First-principles data

- non-crystalline InGaZnO4 formed by cooling at 3 kelvin per picosecond, O atom (neighbours Ga at 1.91 Å (which has 5 O), In at 2.07 Å (5 O), In at 2.12 Å (5 O); 2.42 Å from the defect) at an O vacancy (charge +2; the missing O was bonded to 3 In and 1 Zn; nearest metals In at 2.2 Å, In at 2.3 Å, In at 2.6 Å, Zn at 2.7 Å and Ga at 3.1 Å): r2SCAN ΔSCF (remark: not checked against measurements; a learned potential made the glass; without the cell's charged background, about 0.2 eV higher per unit of positive charge) O 1s binding energy relative to the average for oxygen in the defect-free film 0.09 eV